crystal; symmetry; theory; result
ordered Ba0.5Ca0.5Te; No. 166; r2SCAN+rVV10; "bulk over shear modulus 1.69; longitudinal sound speed 3.69 km/s; transverse sound speed 2.12 km/s; mean sound speed 2.36 km/s; Debye temperature 210 K; minimum lattice thermal conductivity 0.40 W/(m K)"
La3Pd8Zn; R3m; r2SCAN; "field gradient Vzz (Zn) -4.03 ×10²¹ V/m²; field gradient's asymmetry (Zn) 0.00; quadrupole coupling size (Zn) 11.9 MHz; highest NQR line (Zn) 3.57 MHz"
Mg8InSn4; No. 221; r2SCAN; "unscreened plasma energy of free electrons 4.15 eV; lowest plasmon 11.97 eV; sunlight absorbed by an opaque piece 44 %; daylight through a 10 nm film 14 %; mean interband ε2 from 800 to 2500 nm 18"
HfPdPtAl; F-43m; r2SCAN; "mean Bader basin volume (Hf) 12.3 Å³; mean Bader basin volume (Pd) 19.7 Å³; mean Bader basin volume (Pt) 25.1 Å³; mean Bader basin volume (Al) 8.3 Å³"